Calculated properties

PET-OMat-S (machine-learned potential) gives a trigonal Co₂PtTe₆(11-20) slab (space group P-31m) (d_slab = 10.0 Å) a surface energy σ of 0.57 J m⁻².

HSE06 predicts that a trigonal CsPbBiCl₆(11-20) slab (space group P312) (d_slab = 11.0 Å) has a surface energy σ of 0.14 J m⁻².

HSE06 gives a tetragonal SrIrNiSb₂(100) slab (space group P4/nmm) (d_slab = 13.6 Å) (remark: doubtful: it includes the strain energy of another functional's geometry) a surface energy σ of 0.84 J m⁻².

vdW-DF2 predicts that an orthorhombic calcium zirconium trioxide(001) slab (space group Pnma) (d_slab = 8.3 Å) (remark: doubtful: it includes the strain energy of another functional's geometry) has a surface energy σ of 1.21 J m⁻².

LDA predicts that a trigonal Zr₆CN₂(10-10) slab (space group P-31m) (d_slab = 9.8 Å) (remark: doubtful: it includes the strain energy of another functional's geometry) has a surface energy σ of 2.19 J m⁻².

r2SCAN gives a monoclinic LaZnAl(001) slab (space group C2/m) (d_slab = 10.9 Å) a surface energy σ of 0.80 J m⁻².

PBEsol predicts that a trigonal Hf₃NbAl₂C₂(11-20) slab (space group P3m1) (d_slab = 4.8 Å) has a surface energy σ of 2.56 J m⁻².

r2SCAN gives a tetragonal IrPt₈(110) slab (space group I4/mmm) (d_slab = 11.7 Å) a surface energy σ of 2.00 J m⁻².

PET-OMat-S (machine-learned potential) predicts that an orthorhombic CaRu₂CP(100) slab (space group Cmcm) (d_slab = 5.7 Å) has a surface energy σ of 1.58 J m⁻².

r2SCAN predicts that a tetragonal Mg₅La₂Sc(100) slab (space group I4/mmm) (d_slab = 10.0 Å) (remark: doubtful: the cells may differ in a second way, such as a distortion that only some of them made, so their differences needn't come from the stated change) has a surface energy σ of 0.87 J m⁻².

HSE06 gives a trigonal Co₂AuCuSn₄(10-10) slab (space group P-3m1) (d_slab = 10.5 Å) (remark: doubtful: it includes the strain energy of another functional's geometry) a surface energy σ of 1.11 J m⁻².

HSE06 predicts that a rhombohedral Cd₂Zn₃STe₄(11-20) slab (space group R3m) (d_slab = 6.5 Å) has a surface energy σ of 0.20 J m⁻².

r2SCAN gives the (100) surface of Ba2CuGe2O7 (space group P-421m) (8.5 Å film) a surface energy σ of 1.51 J m⁻².

PET-OMat-S (machine-learned potential) predicts that the (110) surface of ScZrN2 (space group P4/mmm) (6.8 Å film) has a surface energy σ of 1.24 J m⁻².

PBEsol predicts that the (110) surface of TiVRuSn (space group F-43m) (8.9 Å film) has a surface energy σ of 2.00 J m⁻².

SOGGA predicts that a cubic Sc₆Ga₂N(111) slab (space group Fm-3m) (d_slab = 15.0 Å) (remark: doubtful: it includes the strain energy of another functional's geometry) has a surface energy σ of 1.50 J m⁻².